Within r2SCAN+rVV10, initially bare tetragonal SrTiO3(001), SrO-ended, after replacing 9.9 O per nm² by S (1.21 nm² cell) (remark: from a provisional projection; the slab may be too thin; this coverage is unstable against its neighbours, or a lower structure was missed) is found to have a ⟨ICOHP⟩ of intact Sr–O back bonds, before modification, surface Sr sites taking up 2 added S of -0.54 eV and a bond-averaged ICOHP for intact back bonds from surface Sr with 2 added S to neighboring O, after modification of -0.50 eV.